DFT results

crystal	symmetry	case	functional	remark	result
polar orthorhombic HfO2	Pca2_1	N_{O}-Sr_{Hf} associate, charge 0, spin 1/2, on the O site with 3 Hf at a mean 2.10 Å, about C1 symmetry, nucleus: O with 3 Hf at 1.99 to 2.18 Å, 2.72 Å from the atom with the most spin	PBEsol on HSE06 geometries	the electron may be partly the host's own	isotropic ¹⁷O hyperfine coupling a -5.08 MHz; axial ¹⁷O hyperfine coupling b (A∥ = a + 2b) -3.74 MHz; quadrupole coupling eQVzz/h of ¹⁷O 0.95 MHz; net spin on the atom (in its Voronoi cell) 0.022 electrons
α-Al2O3	R-3c	C_{Al}-La_{Al} associate, charge 0, spin 1/2, about C1 symmetry, nucleus: O with 1 C at 1.34 Å, 2 Al at 1.90 to 2.10 Å and 1 La at 2.19 Å, 1.34 Å from the atom with the most spin	r²SCAN on HSE06 geometries	in a test radical the isotropic part was over 25% off the all-electron value	isotropic ¹⁷O hyperfine coupling a -42.6 MHz; axial ¹⁷O hyperfine coupling b (A∥ = a + 2b) -13.5 MHz
monoclinic ZrO2	-	point defect Nb_{Zr}, charge -1, spin 1, about C1 symmetry, nucleus: O with 3 Zr at 2.14 to 2.22 Å and 1 Nb at 2.27 Å, 2.27 Å from the atom with the most spin	PBEsol on HSE06 geometries	-	isotropic ¹⁷O hyperfine coupling a 1.90 MHz; axial ¹⁷O hyperfine coupling b (A∥ = a + 2b) 1.00 MHz; quadrupole coupling eQVzz/h of ¹⁷O -1.33 MHz; net spin on the atom (in its Voronoi cell) 0.046 electrons
HfZrO4	Pc	Al on Zr's site next to interstitial H, polar orthorhombic phase, Hf and Zr in alternate (001) planes, charge -1, spin 1/2, about C1 symmetry, nucleus: O with 2 Zr at 2.11 to 2.30 Å and 2 Hf at 2.13 to 2.17 Å, 2.3 Å from the atom with the most spin	DD-PBE0 on HSE06 geometries	this charge is never the stable one	isotropic ¹⁷O hyperfine coupling a -6.93 MHz; axial ¹⁷O hyperfine coupling b (A∥ = a + 2b) -6.13 MHz; quadrupole coupling eQVzz/h of ¹⁷O -1.01 MHz; net spin on the atom (in its Voronoi cell) 0.079 electrons